Simulation summary

| Formula | Symmetry | Case | Theory | Remark | Result |
|---|---|---|---|---|---|
| Ag₂GaAlS₄ | I-4, #82 | - | MACE-MPA-0 (machine-learned potential) | - | bulk modulus B0 58 GPa |
| MoSSe | - | two-dimensional (2D) nanosheet, strained +3% along both in-plane axes | DFT (PBEsol) | doubtful | ionization potential (IP) 5.20 eV |
| lead sulphite | P2₁/m, #11 | - | HSE06@PBE | doubtful: the step to a band edge, which was taken from another method's bands, may not hold here | calculated bandgap energy 4.43 eV |
| VReS₂Te₂ | P-6m2, #187 | - | DFT-LDA | doubtful: it includes the strain energy of another functional's geometry | heat of formation -0.47 eV atom⁻¹ |